compound & system & functional & remark & result \\
\hline
chlorinated ($\bar{1}$11) surface of monoclinic HfO$_{2}$ with terminal and bridging Cl coverages of 2.3 and 6.9 nm⁻², respectively & reaction Ru(tmm)(CO)3 → Ru(tmm)(CO)2* + CO (Ru(tmm)(CO)3 = tricarbonyl(trimethylenemethane)ruthenium), 10 Pa gas pressure, 1.31 nm² cell & transition-state theory on rev-vdW-DF2//r2SCAN+rVV10 & this method missed its lab check on sticking probabilities; includes the strain of a crowded layer & log10 of the net turnover frequency in s⁻¹ at 150 °C, neglecting competing reactions -16.5; log10 of the net turnover frequency in s⁻¹ at 250 °C, neglecting competing reactions -13.2; log10 of the net turnover frequency in s⁻¹ at 350 °C, neglecting competing reactions -10.9; log10 of the net turnover frequency in s⁻¹ at 450 °C, neglecting competing reactions -9.2 \\
bare TiN(100) slab & reaction [C4H9S]* + InMe3 → Me* + [C4H9S]InMe2 (InMe3 = trimethylindium) at a full inhibitor layer of butanethiol (bound by BuSH → C4H9S* + ½ H2; 5.6 per nm²), less one molecule per cell,, 10 Pa gas pressure, 1.78 nm² cell & transition-state theory on r2SCAN+rVV10 & not checked against measurements; from a constrained structure, not a true saddle; in the adsorbed product the ligand only bridges to the surface; its electronic state is in doubt; the products lie above the transition state; the reference layer relaxed to a lower form; the separated products may be too high; the top may be a constrained point on the way into the layer; with estimated vibrations & log10 of the net turnover frequency in s⁻¹ at 150 °C, neglecting competing reactions -8.7; log10 of the net turnover frequency in s⁻¹ at 250 °C, neglecting competing reactions -5.9; log10 of the net turnover frequency in s⁻¹ at 350 °C, neglecting competing reactions -4.1 \\
clean (100) facet of Cu & reaction RuO4 → RuO3* + O*, 10 Pa gas pressure, 1.01 nm² cell & transition-state theory on r2SCAN+rVV10 & this method missed its lab check on sticking probabilities; a higher saddle may lie on the way; the path was followed in a higher electronic state & log10 of the net turnover frequency in s⁻¹ at 150 °C, neglecting competing reactions 4.3; log10 of the net turnover frequency in s⁻¹ at 250 °C, neglecting competing reactions 4.2; log10 of the net turnover frequency in s⁻¹ at 350 °C, neglecting competing reactions 4.1; log10 of the net turnover frequency in s⁻¹ at 450 °C, neglecting competing reactions 3.8 \\
a-SiO$_{2}$ with an OH site density of 4.1 sites/nm² & reaction O-[C3H9Si]* + Si(NCO)4 → O-Si(NCO)3* + [C3H9Si]NCO at a full inhibitor layer of (dimethylamino)trimethylsilane (bound by SiMe3(NMe2) + H* → SiC3H9* + C2H7N; 2.8 per nm²), 10 Pa gas pressure, 1.45 nm² cell & transition-state theory on ωB97M-V//r2SCAN+rVV10 & not checked against measurements; an unconfirmed saddle; one patch of a glass that a learned potential made; the separated products may be too high; the slab has a lower form; with estimated vibrations & log10 of the net turnover frequency in s⁻¹ at 150 °C, neglecting competing reactions -22.6; log10 of the net turnover frequency in s⁻¹ at 250 °C, neglecting competing reactions -19.0; log10 of the net turnover frequency in s⁻¹ at 350 °C, neglecting competing reactions -16.6 \\
tungsten (110) surface with an ordered (2×1) oxygen adlayer in three-fold hollows at half-monolayer coverage & reaction HfCp(NMe2)3 → C11H22HfN3* + H* (by C-H scission, on the surface's metal atoms; HfCp(NMe2)3 = (cyclopentadienyl)tris(dimethylamido)hafnium), 10 Pa gas pressure, 1.13 nm² cell & transition-state theory on rev-vdW-DF2//r2SCAN+rVV10 & this method missed its lab check on sticking probabilities; assumes that the H is carried off; crowded by its periodic images & log10 of the net turnover frequency in s⁻¹ at 150 °C, neglecting competing reactions -1.5; log10 of the net turnover frequency in s⁻¹ at 250 °C, neglecting competing reactions -2.7 \\
clean (0001) facet of Ru & reaction Hf(NMe2)4 → C8H23HfN4* + H* (by C-H scission; Hf(NMe2)4 = tetrakis(dimethylamido)hafnium) at a full inhibitor layer of (diethylamino)trimethylsilane (bound by SiMe3(NEt2) → SiC7H18N* + ½ H2; 1.9 per nm²), less one molecule per cell,, 10 Pa gas pressure, 1.57 nm² cell & transition-state theory on optB88-vdW//r2SCAN+rVV10 & not checked against measurements; an unconfirmed saddle; with estimated vibrations & log10 of the net turnover frequency in s⁻¹ at 150 °C, neglecting competing reactions 4.1; log10 of the net turnover frequency in s⁻¹ at 250 °C, neglecting competing reactions 4.1; log10 of the net turnover frequency in s⁻¹ at 350 °C, neglecting competing reactions 4.0 \\